DFT results

dissociation of cyclo[CH2CH2CH2CHCHCH]* into chd* and H* on the Ir(100) surface, chd: 1,3-cyclohexadiene
functional: rev-vdW-DF2
C-H distance in the transition state (breaking bond): 1.42 Å
magnitude of the transition state's imaginary frequency (rigid slab): 676 cm-1
net Bader charge on the adsorbate in the transition state: -0.07 e
zero-point correction to the forward barrier: -0.12 eV